Simulation summary

| Compound | Space group | Case | Functional | Remark | Result |
|---|---|---|---|---|---|
| TaTi₃Si₄ | Pmmm | - | DFT (PBE) | - | lattice parameter along the a axis 3.589 angstrom; b-axis lattice constant 4.431 angstrom; unit-cell edge length c 7.570 angstrom; mass per unit volume 6.026 g/cm3; average distance from each atom to its closest neighbor 2.602 angstrom; mean interatomic distance between tantalum and its 12 nearest neighbouring atoms 2.799 angstrom |
| RbKBrI | P4/mmm | neutral Br vacancy, 32-atom cell | PBE0 | - | total magnetization of the cell 1 μ_B; largest local spin magnetic moment μ_spin 0.007 μ_B |
| PtSeTe | P3m1 | - | rev-vdW-DF2 | - | lattice parameter along the a axis 3.943 angstrom; unit-cell edge length c 5.033 angstrom; mass per unit volume 9.845 g/cm3; average distance from each atom to its closest neighbor 2.626 angstrom; average spacing between adjacent layers 5.032 angstrom |
| HfTi5Cr2N8 | I4/mmm | - | DFT (PBEsol) | not the ground state | net magnetization 0.27 μB/atom |